First-principles data

r2SCAN gives tetragonal ditantalum silicide (I4/mcm) (+3% biaxial strain in the (001) plane, other dimensions held) (remark: without LO-TO splitting) a highest Γ-point phonon frequency of 421 cm^-1. HSE06 predicts that TlAgCd2F4Cl2 (I4mm) (at 1 GPa) (remark: doubtful: it relaxed to a cell whose proportions differ from the given one's by over 8%; without LO-TO splitting) has a highest Γ-point phonon frequency of 451 cm^-1.